Within r²SCAN with HSE06 band edges, N on O's site in wurtzite BeO (P63mc) is found to have a transition level above valence band (+1/0) of 1.42 eV, a transition level below conduction band (+1/0) of 8.15 eV, a transition level above valence band (0/-1) of 2.83 eV and a transition level below conduction band (0/-1) of 6.74 eV.
The (0001) surface plane of hexagonal diamond Si (terminated by Si over Si, from the bulk band edges) was studied in HSE, where its electron affinity equals 3.90 eV. In experiments on Si (cubic, Fd-3m), the electron affinity is 4.05 eV.
The (11-20) surface plane of CuNd3GeS7 (P6_3) (terminated by half a plane of Cu2Ge2S2 over 2 S, from the bulk band edges) was studied in HSE (remark: 4f levels left out), where its electron affinity equals 3.59 eV.
Within r²SCAN with HSE06 band edges, interstitial hydrogen (H_{i}) in WCa3O6 (R-3) is found to have an emission width at 300 K (hole capture at charge 0) of 0.71 eV.
Within r²SCAN, the (10-10) surface of Zr6FeSb2 (P-62m) (ending in Zr over Sb) is found to have a surface energy of 1.44 J/m².
The (103) surface plane of Pd2LaGe2 (I4/mmm) (terminated by Pd over Ge) was studied in r²SCAN, where its outer atoms move out from slab middle (Pd) equals -0.40 Å.
Within r²SCAN, the (100) surface of CaMg2Ga (Cmcm) (ending in CaMg2Ga over CaMg2Ga) is found to have a work function of 3.48 eV.
Within r²SCAN with HSE06 band edges, lanthanum incorporated on the strontium sublattice (La_{Sr}) in ZnSrPF (P4/nmm) (remark: further charges may be stable) is found to have a transition level above valence band (+1/0) of 1.70 eV and a transition level below conduction band (+1/0) of 0.02 eV.
The (101) surface of ThGeO4 (I41/amd) (ending in Th over 2 O, from the bulk band edges) was studied in r²SCAN, where its electron affinity equals 0.63 eV.
AlSe (C2/m) was studied in HSE, where its calculated layer band gap equals 2.77 eV.
Within DD-RSH-CAM, Sb on Se's site in HfSe3 (P21/m) (site 2e at 0.61 0.25 0.83) is found to have a transition level above valence band (0/-1) of 0.72 eV and a transition level below conduction band (0/-1) of 0.30 eV.
Within r²SCAN, a neutral missing sulfur atom (V_{S}) in Cu2AgPS4 (Pmn2_1) (under S-rich growth conditions, 2a site at x = 0, y = 0.13, z = 0.59) is found to have a formation energy of 1.63 eV.
The (110) surface plane of In2Te2S (Imm2) (terminated by Te over In, from the bulk band edges) was studied in r²SCAN+rVV10, where its ionization potential equals 6.00 eV.
Within r²SCAN with HSE06 band edges, an antimony-on-bismuth antisite (Sb_{Bi}) in BiBaSbO6 (P-31c) (remark: Its formation energy is below zero at every Fermi level, so either the crystal takes up this defect in bulk, or a competing phase that would limit it isn't listed) is found to have a zero phonon line (electron capture at charge +1) of 2.45 eV, a relaxation energy (electron capture at charge +1) of 1.51 eV, a mean phonon energy (electron capture at charge +1) of 57 meV, a lower bound on the Huang Rhys factor (electron capture at charge +1) of 26.2, a classical barrier to nonradiative capture (electron capture at charge +1) of 0.15 eV and an emission peak if radiative (electron capture at charge +1) of 0.94 eV.
Within HSE, the (001) surface plane of Ti2Ba5N6 (P-1) (terminated by Ba over Ba and BaN, from the bulk band edges) (remark: The ionisation energy lies outside the usual range, so it may be wrong) is found to have an ionization potential of 1.52 eV.
Within r²SCAN, the (110) surface plane of CrB-type CaSi (Cmcm) (terminated by Ca over Si) is found to have a work function of 2.25 eV.
Within r²SCAN, the (110) surface plane of Pd2CoSe2 (Ibam) (terminated by half a plane of Se over 2 Pd and, on the other side, terminated by half a plane of Se over Pd) is found to have a mean surface energy of 0.89 J/m² and a mean tensile surface stress averaged over directions of 0.6 N/m.
Within r²SCAN+rVV10, the (010) surface of BaAu2GeTe4 (I222) (ending in 2 Te over BaAu2Ge) is found to have a surface energy of 0.29 J/m².
A missing oxygen atom (V_{O}) in fergusonite NbLaO4 (C2/c) (8f site at (0.15, 0.29, 0.66)) was studied in r²SCAN with HSE06 band edges (remark: further charges may be stable), where its unpaired electrons (charge +2) equals 0.00, its unpaired electrons (charge +1) equals 1 and its unpaired electrons (charge 0) equals 0.00.
A defect pair of oxygen incorporated on the carbon sublattice and a missing silicon atom (O_{C}–V_{Si}) in 3C-SiC was studied in r²SCAN, where its transition level above valence band (+1/0) equals 0.74 eV and its transition level above valence band (0/-1) equals 1.80 eV.
Within r²SCAN with HSE06 band edges, interstitial hydrogen (H_{i}) in LiCsSO4 (Pnma) (remark: The perfect crystal gains by a distortion that a defect or a carrier set off in another calculation, so it is probably unstable at 0 K, and these numbers are for the undistorted form) is found to have a transition level above valence band (+1/-1) of 4.52 eV and a transition level below conduction band (+1/-1) of 2.60 eV.
Lanthanum incorporated on the strontium sublattice (La_{Sr}) in Al4Y2Sr6O15 (C2) (Wyckoff site 2b, x = 0, y = 0.94, z = 0.5) was studied in r²SCAN with HSE06 band edges (remark: further charges may be stable), where its unpaired electrons (charge +1) equals 0.00 and its unpaired electrons (charge 0) equals 1.
K on Ba's site in BaAl2Sb2O7 (R32) was studied in r²SCAN with HSE06 band edges (remark: further charges may be stable), where its transition level above valence band (0/-1) equals 1.20 eV and its transition level below conduction band (0/-1) equals 3.25 eV.
Br on Se's site in SiSe2 (P21/c) (site 4e at 0.49 0.19 0.73, in the growth that favours it most) was studied in r²SCAN+rVV10 with HSE06 band edges, where its formation energy with Fermi level at valence band top (charge +1) equals -0.29 eV, its formation energy with Fermi level at valence band top (charge 0) equals 1.66 eV, its formation energy with Fermi level at valence band top (charge -1) equals 3.76 eV, its formation energy with Fermi level at valence band top (charge -2) equals 7.05 eV and its formation energy with Fermi level at valence band top (charge -3) equals 10.66 eV.
A defect pair of carbon incorporated on the silicon sublattice and tin incorporated on the germanium sublattice (C_{Si}–Sn_{Ge}) in zinc-blende Si0.5Ge0.5 (chemically ordered alloy) was studied in HSE (remark: C_Si–Sn_Ge(0) can rearrange into a lower defect), where its net spin moment (charge 0) equals 0 μB.
The (100) surface plane of wurtzite-derived BeSiN2 (terminated by BeSiN2 over BeSiN2, from the bulk band edges) was studied in HSE, where its ionization potential equals 7.37 eV.
Within r²SCAN with HSE06 band edges, an oxygen interstitial (O_{i}) in NbBaSbO6 (P-31c) (under the most favorable growth conditions for the defect) is found to have a formation energy with Fermi level in mid gap of 1.77 eV.
The (101) surface of Sr2Cu2CoO2S2 (I4/mmm) (ending in S over Cu, from the bulk band edges) was studied in r²SCAN, where its ionization potential equals 3.92 eV.
The (201) surface plane of Nb8PtS20 (C2/m) (terminated by half a plane of S over 2 S and S) was studied in r²SCAN+rVV10, where its work function equals 5.58 eV.
The (110) surface plane of PdGe2 (Fm-3m) (terminated by PdGe2 over PdGe2) was studied in r²SCAN, where its outer atoms move out from slab middle (Pd) equals -0.12 Å and its outer atoms move out from slab middle (Ge) equals 0.02 Å.
Within r²SCAN, the (100) surface plane of PbFCl-type NdSF (terminated by NdSF over NdSF, from the bulk band edges) (remark: 4f levels left out) is found to have an ionization potential of 5.73 eV.
Within r²SCAN with HSE06 band edges, S vacancy in Mg6SeS5 (C2/m) (site 4g at 0 0.33 0) (remark: further charges may be stable) is found to have an emission width at 300 K (hole capture at charge +1) of 0.53 eV.